Calculated properties

We ran rev-vdW-DF2 on the band of the symmetric Mo-F stretch of F bonded to Mo (mixed with the motion of the slab's own bonds; one mode per cell) at the reacting site after the step N-H* + MoF6 → N-MoF5* + HF on β-Si₃N₄(0001) covered with NH₂ (6.0 nm⁻²) and NH (6.0 nm⁻²) (1.5 nm² cell) (remark: not checked against measurements; other bonds also changed, which the equation doesn't show; the product may have lower forms; less sure, as it couples to atoms that were held) and found that its infrared intensity (per cell, field normal to the surface) is 47 km/mol. When an ordered monolayer of the aminosilane C10H17NSi (O-H* + R-SiMe2(NMe2) → O-SiMe2R* + HNMe2, R = phenyl) on hydroxylated rutile SnO2(110), with 4.7 terminal OH and 4.7 bridging OH per nm² (3.11 molecules per nm², 2 per cell) is calculated with rev-vdW-DF2 (remark: this kind of calculation missed its lab check; sensitive to the slab's thickness), the monolayer thickness (from the uncoated surface's top atom to the molecules', not counting H) is 5.5 Å. When a non-defective Si-O bond near the SiO₂-on-GaN(11̄00) interface (1.3 Å into the amorphous SiO2 from interface 1, total charge 0, reaction: among the atoms of Si-O + a free H atom, a step that forms O-H) is calculated with RPBE (remark: one path at one site in one model; not checked against measurements), the energy of the initial state relative to the neutral site alone and a free H atom is 0.30 eV. We ran ωB97X-D3(BJ) on the encounter complex in the gas-phase silyl-transfer reaction between CuI and Si₂Cl₆ yielding Cu(SiCl₃) and SiCl₃I (singlet) and found that its entropy at 298 K and 1 bar relative to the separated reactants is -134.6 J/(mol K), its Cu-Cl distance (additional bond between the two reactants) is 2.26 Å, its Cu-Cl Mayer bond order (additional bond between the two reactants) is 0.45 and its total Hirshfeld charge on the first reactant's atoms is -0.23 e. When the tungsten-carbon pair (W_Hf–C_O) in HfZrO₄ (Pc, #7) (polar orthorhombic phase, Hf and Zr in alternate (001) planes, charge 0, at a 3-fold site of O, C1 symmetry) is calculated with r2SCAN, the bond length C-W (at the defect) is 1.781 Å and the net spin moment is 0 μB. We ran PBEsol on r²SCAN geometries on Ir on Si's site in RuSi (Pm-3m) (remark: not checked against measurements) and found that its solution energy (against bulk Ir and bulk Si) is 3.12 eV. When HCOOH* → COOH* + H* on Ir(111) precovered with 2.9 CH₂CHCH₂/nm² (1.03 nm² cell) is calculated with rev-vdW-DF2, the C-H distance in the transition state (breaking bond) is 1.19 Å, the magnitude of the transition state's imaginary frequency (rigid slab) is 127 cm-1, the net Bader charge on the adsorbate in the transition state is -0.48 e and the zero-point correction to the forward barrier is -0.06 eV. When hexagonal SiC (4H, P6₃mc) with 1.3×10²¹ Ti atoms/cm³ occupying 2.78% of the C positions (periodic array of neutral dopants, site beside 4 Si (quasi-cubic), at the undoped r2SCAN lattice, site symmetry m, no spin-orbit coupling) is calculated with TASK on r²SCAN geometries (remark: not checked against measurements), the calculated mean energy of the lowest impurity band in the gap (above the valence band edge) is 1.10 eV, the calculated bottom of the lowest impurity band in the gap (above the valence band edge) is 0.98 eV, the calculated top of the lowest impurity band in the gap (above the valence band edge) is 1.21 eV, the filling of the lowest impurity band in the gap is 100 %, the share on Ti of the lowest impurity band in the gap is 45 % and the share on Ti's neighbors of the lowest impurity band in the gap is 25 %. When aniline adsorbed on bare GaSb(110) (coverage 0.63 per nm², intact) is calculated with RPBE-D3//r²SCAN+rVV10 (remark: the same calculation in r2SCAN+rVV10 missed its lab check), the adsorption energy (negative if bound) is -0.99 eV. When an O atom (bonded to 3 In and 1 Ga; 3.26 Å from the defect) at an O vacancy (charge +2; the missing O was bonded to 2 In and 1 Ga; nearest metals Ga at 2.0 Å, In at 2.0 Å, In at 2.5 Å, In at 3.4 Å and In at 3.4 Å) in amorphous In-Ga oxide (In:Ga = 2:1) is calculated with HSE06 on r²SCAN geometries (remark: such values missed their lab check; a learned potential made the glass), the quadrupole coupling C_Q of ¹⁷O is 4.60 MHz. We ran r²SCAN+rVV10 on the band of the bend of OH bonded to two Hf (the highest in wavenumber of 3 such; one mode per cell) at the reacting site before the step O-H* + SiMe3(NMe2) → O-SiMe3* + HNMe2 on a-HfO₂ with 6.7 surface OH sites per nm² (1.2 nm² cell) (remark: not checked against measurements; one small patch, and a learned potential made the glass) and found that its infrared intensity (per cell, field normal to the surface) is 8.0 km/mol. When gaseous In(hfac) (name: (hexafluoroacetylacetonato)indium) is calculated with binary-encounter-Bethe (BEB) theory on G0W0 levels//ωB97X-D3(BJ) (remark: not checked against measurements), the electron energy at the peak of the ionization cross section is 102 eV. When a Ga atom (bonded to 5 O; to 6 O without the defect; 2.07 Å from the defect) at an O vacancy (charge +2; the missing O was bonded to 1 In and 3 Ga; nearest metals Ga at 2.1 Å, Ga at 2.2 Å, Ga at 2.3 Å, In at 2.5 Å and Ga at 3.1 Å) in amorphous In-Ga-Zn-O (In:Ga:Zn = 1:4:1) is calculated with LAK on r²SCAN geometries (remark: such values missed their lab check; a learned potential made the glass; includes a lasting rearrangement of the glass), the quadrupole coupling C_Q of ⁷¹Ga is -16.9 MHz. We ran HSE06 on the zirconium-carbon pair (Zr_Si–C_O) in quartz (SiO₂) (P3₂21, #154) (charge +1, spin 1/2, about C1 symmetry, nucleus: C with 1 O at 1.35 Å, 1 Si at 1.82 Å and 1 Zr at 2.13 Å, part of the defect and with the most spin) (remark: a lower, rearranged state exists) and found that its isotropic ¹³C hyperfine coupling a is 68.2 MHz, its axial ¹³C hyperfine coupling b (A∥ = a + 2b) is 54.3 MHz, its net spin on the atom (in its Voronoi cell) is 0.632 electrons, its net s spin on the atom (in its PAW sphere) is 0.020 electrons and its net p spin on the atom (in its PAW sphere) is 0.291 electrons. When In on Be's site next to a vacancy of Be in wurtzite BeO (P63mc) (in the lowest form on its migration path) is calculated with HSE06 (remark: a rival form or path lies close; not checked against measurements), the lowest principal value of the elastic dipole (positive if it expands the crystal) (charge -1, Fermi level at the valence band top) is 12.0 eV, the middle principal value of the elastic dipole (positive if it expands the crystal) (charge -1, Fermi level at the valence band top) is 22.6 eV and the highest principal value of the elastic dipole (positive if it expands the crystal) (charge -1, Fermi level at the valence band top) is 32.9 eV. When an ordered monolayer of the alcohol C12H26O (R-OH → RO* + ½ H2, R = dodecyl) on pristine Co(0001) (3.81 molecules per nm², 1 per cell) is calculated with r²SCAN+rVV10 on rev-vdW-DF2 geometries (remark: not checked against measurements), the reaction energy per molecule (from the uncoated surface and the gas, negative if favourable) is -1.81 eV and the work function of the uncoated surface is 5.12 eV.